Simulation summary

With derived from a search for surface states (r2SCAN), we obtain for IrSbSe4 in C2/m a fraction of the bulk semilocal band gap retained at the surface of 100 %.

Calculations on CaPt3Ge in P4mm with r²SCAN yield a ΔHf of -0.8 eV/atom.

With r²SCAN, we obtain for the (001) surface of SrAg9Zn2 in I41/amd a surface formation energy of 0.9 J/m2.

Calculations on the (01-120) surface of CdIn4As4Se in R3m with band alignment in G0W0 (on r2SCAN's bands) yield a G₀W₀ ionisation potential (IP) of 5.62 eV and a depth of the G0W0 conduction band minimum below the vacuum level at the most stable surface of 5.28 eV.

Calculations on Ca2CdO3 in Cmcm with HSE06 yield a calculated Eg (direct) of 3.60 eV, a calculated band gap in the presence of spin-orbit coupling of 3.07 eV, a ρ of 4.16 g/cc and an energy relative to the most stable decomposition products of 58 meV per atom.

With r2SCAN+rVV10, we obtain for NdIrIn2 in Cmcm a ΔHf of -0.7 eV/atom.

Calculations on CeCoGe in P4/nmm with r²SCAN yield a Fermi-level spin polarization magnitude of 43 %.

Calculations on Ga2Al4O9 in P-3c1 with GGA-PBEsol yield a ΔHf of -2.7 eV/atom.

With HSE06, we obtain for Ag8Cd3Sn4WSe12S4 in Cm a calculated energy gap of 0.3 eV.

With the study of adsorption in HSE06+D4 (starting from r2SCAN+rVV10's structures), we obtain for the (0 1 0) facet of AgZnGaTe3 in Cm an adsorption energy of oxygen from HSE06 with the D4 dispersion correction of 1.68 eV, an adsorption energy of sulfur from HSE06 with the D4 dispersion correction of 0.30 eV and a HSE06+D4 adsorption energy difference (O minus S) of 1.374 eV.

With r²SCAN, we obtain for Na4P2S6 (sodium hexathiohypodiphosphate) in C2/m a net spin moment of 0.0 μ_B/atom.

With an optimally tuned hybrid with spin-orbit coupling, we obtain for LiBiSi2O6 in C2/c a calculated energy gap of 5.8 eV.

Calculations on the (1 1 2) facet of InGe2Sb in I-42d with GGA-PBEsol yield a surface formation energy of 0.5 J/m2.

Calculations on LaPtIn in P-62m with r2SCAN+rVV10 yield a cell volume per atom of 24 Å^3/atom.

With r²SCAN, we obtain for the (3 1 0) facet of Fe3Co7 in C2/m a surface formation energy of 2.7 J/m2.

With r²SCAN, we obtain for the (10-11) surface of Sc2(SeO3)3 in P63/m an ionisation energy of 7.1 eV.

With r²SCAN, we obtain for ScNiRh in Imma a cell volume per atom of 15 Å^3/atom.

Calculations on Ti6O2N3 in C2/m with r²SCAN yield a ΔHf of -2.1 eV/atom.

Calculations on the (1 1 1) facet of NaGaCl4 (sodium tetrachlorogallate) in P212121 with r²SCAN yield a surface formation energy of 0.1 J/m2.

Calculations on ScNi4P3 in Amm2 with r²SCAN yield a ΔHf of -0.8 eV/atom.

Calculations on Cu2CdSnSe3S in Cm with HSE06 yield a calculated energy gap of 0.8 eV.

With r²SCAN, we obtain for V2Ru in I4/mmm a bulk elastic modulus of 253 GPa.

With r²SCAN, we obtain for interstitial lithium in RuSi2 in Cmce a ΔV on adding one Li atom of 8.8 Å3 and a change in total cell magnetisation on addition of one lithium atom of 0.00 μB.

Calculations on CuAl5 in P4/mmm with r²SCAN yield a current spin polarisation (positive for majority spin) of 0.00 %, an ωp,min over all directions of 8.82 eV, a highest Drude plasma frequency along any direction of 10.15 eV, a ρλ product of 6.8 10⁻¹⁶ Ω m², a best-axis resistivity scaling figure of merit ρ0 × λ of 6.4 10⁻¹⁶ Ω m² and a product of bulk resistivity and mean free path along the least favourable axis of 7.8 10⁻¹⁶ Ω m².

Calculations on Ni7SnGe12O32 in Cm with r2SCANh yield a r2SCANh band gap of 1.59 eV.

Calculations on PbGeF6 in R-3 with PBE0 yield a net spin moment of 0.0 μ_B/atom.

With r²SCAN, we obtain for the (1 1 6) facet of WPd7 in I4/mmm a surface formation energy of 1.8 J/m2.

Calculations on LaSb3Te6 in P21/m with G0W0 with spin-orbit coupling yield a calculated energy gap of 0.7 eV.

Calculations on the (1 0 1) facet of SrCa4O5 in C2/m with r2SCAN+rVV10 yield a semi-local DFT electron affinity (EA) of 0.25 eV and an ionisation potential from a semi-local functional of 4.29 eV.

Calculations on BaSrCaIn6O12 in P-6 with r²SCAN yield a net spin moment of 0.0 μ_B/atom.

With r2SCAN with the RPA's correction, we obtain for a neutral oxygen monovacancy in ZnInAlO4 in R3m an O vacancy formation energy with RPA correction of 4.83 eV.

Calculations on LaTe3 (lanthanum tritelluride) in Cmcm with optB86b-vdW yield a net spin moment of 0.0 μ_B/atom.